First-principles data

According to MEAM (force field), Ti (space group Fm-3m, no. 225) (pressure: 2 GPa) has an enthalpy relative to the P6/mmm phase of -96.54 meV/atom.